First-principles data

According to r²SCAN, tetragonal NbNi2Zn [P4/mmm] has a mean atomic volume of 12.8 Å^3/atom.
At the PET-OMat-S (machine-learned potential) level, rhombohedral Al2B5N6P [R3m] (-1.5% (0001) biaxial strain) shows a mean atomic volume of 7.9 Å^3/atom.
According to r2SCAN+rVV10, 1T-hafnium(IV) selenide has a mean atomic volume of 25.2 Å^3/atom.
At the r²SCAN level, tetragonal Cs4SeTe [P4/mmm] shows a mean atomic volume of 55.0 Å^3/atom.
According to optB88-vdW, Mo6N [P-31m] has a mean atomic volume of 14.5 Å^3/atom.
At the r²SCAN level, tetragonal HfTiRuZn [I4/mmm] shows a mean atomic volume of 16.2 Å^3/atom.
According to HSE, orthorhombic RuPtO4 [Cmmm] (-2.4% (001) biaxial strain) has a mean atomic volume of 10.1 Å^3/atom.
At the DFT-LDA level, rhombohedral TiNiSi4 [R-3m] (-0.75% [11-20] uniaxial strain) shows a mean atomic volume of 14.0 Å^3/atom.
According to PET-MAD-S 1.6 (machine-learned potential), SrCa2SSe2 [Immm] (-3.6% biaxial strain in the (001) plane) has a mean atomic volume of 25.4 Å^3/atom.
According to PET-OMat-S (machine-learned potential), rhombohedral MgCdZn3S5 [R3m] (-1% (0001) biaxial strain) has a mean atomic volume of 21.6 Å^3/atom.
According to TM, MgZrF6 [Fm-3m] has a mean atomic volume of 15.8 Å^3/atom.
At the GGA-PBEsol level, trigonal calcium iron arsenide [P-3m1] (remark: not the ground state) shows a mean atomic volume of 17.5 Å^3/atom.
At the GGA-PBEsol level, tetragonal aluminum monophosphide [I4mm] shows a mean atomic volume of 17.3 Å^3/atom.
According to HISS, cubic FeOsRhGe [F-43m] has a mean atomic volume of 13.4 Å^3/atom.
At the r²SCAN level, triclinic Cu2HgBrCl2I [P1] (+0.8% (001) biaxial strain) shows a mean atomic volume of 27.6 Å^3/atom.
According to PET-OMAD-S (machine-learned potential), tetragonal MgCd2HgS4 [I-42m] has a mean atomic volume of 24.3 Å^3/atom.